Computed values

compound	functional	remark	segregation energy referenced to the solute's lowest-energy site in bulk Cu (negative values favor segregation) [eV]
Pt GB diffusion in fcc Cu (along the Σ3(111)[1-10] STGB)	DFT (PBEsol)	the same calculation in r2SCAN missed its lab check	0.02